Within LDA, ilmenite CdSnO3 (R-3) (+1.6% uniaxial strain along [0001]) is found to have a hole effective mass (harmonic mean over directions) of 2.442 m₀. Ag3AuIn4N4I4 (C2) (+1.2% uniaxial strain along [010]) was studied in PBE, where its volume equals 25.3 Å^3/atom. Within PET-OMAD-S+D3(BJ) (machine-learned potential), Ba4ZrTiSn2O12 (I4/mmm) (biaxially strained by -1% in the (100) plane) is found to have an E_strained − E_unstrained of 2.852 meV per atom and a direction-averaged in-plane stress σip (positive for tension) of -3.444 GPa. In experiments on InSb (ZnS type, F-43m), the band gap is 0.17 eV (298 K). Within PBEsol0, wurtzite InSb (P63mc) is found to have a theoretical band gap Eg of 0.62 eV. Within PET-OMAD-S (machine-learned potential), Hf2ZrTiN4 (Cm) is found to have a compression modulus of 239 GPa. HgZnSeTe (P3m1) (biaxially strained by +3% in the (11-20) plane) was studied in Stillinger-Weber (force field), where its wavenumber of the lowest-lying optical phonon at the Brillouin zone centre (negative if imaginary) equals 55.13 1/cm. Mg2Cd2SeTe3 (Cm) was studied in PBEsol, where its volume equals 31.8 Å^3/atom. Within PBE, platinum dibismuthide (I4/mmm) is found to have a density of states within about 0.2 eV of the Fermi energy of 0.436 states/eV per atom and a mean Fermi velocity ⟨vF⟩ of 7.819 10⁵ m/s. Within r2SCAN, V3MoO6 (R3) (remark: doubtful) is found to have a density of states within about 0.2 eV of the Fermi energy of 0.479 states/eV per atom, a spin polarization near the Fermi level of 96.84 % and a maximum atom-resolved spin moment of 1.899 μB. Within PBE+D3(BJ), Zr4SSe6Te (P3m1) ((0001) in-plane biaxial strain of +1%, no out-of-plane cell relaxation) is found to have a theoretical band gap Eg of 0.00 eV. ZnPb (P-6m2) (same cell size and shape as CdPb) was studied in revTPSS, where its density of states within about 0.2 eV of the Fermi energy equals 0.471 states/eV per atom. Within rigid-ion Morse (force field), LiNbO3-type magnesium metastannate (pressurized to 5 GPa) is found to have a volume of 10.9 Å^3/atom. Si2CO6 (C222) was studied in MACE-MPA-0+D3(BJ) (machine-learned potential), where its wavenumber of the lowest-lying optical phonon at the Brillouin zone centre (negative if imaginary) equals -168.4 1/cm. Within rVV10, TaPtSe4 (P2/m) is found to have a formation energy per atom of -0.43 eV/atom. ReSSe (R3m) was studied in vdW-DF-cx, where its density of states within about 0.2 eV of the Fermi energy equals 0.682 states/eV per atom and its mean Fermi velocity ⟨vF⟩ equals 3.564 10⁵ m/s. Within PBE, MgZn5S6 (Cm) (+1% uniaxial strain along [001]) is found to have a theoretical Eg (direct) of 2.171 eV.